DFT results

crystal & space group & method & result \\
\hline
MgBe2V2O8 & P-3 & HSE06 & calculated minimum direct energy gap 5.03 eV \\
KHI2 & Pmn21 & r2SCANh & calculated minimum direct energy gap 5.09 eV; calculated E$_{g}$^SOC 4.79 eV; density 3.14 g/cm³; ΔE vs. competing phases 22 meV/atom \\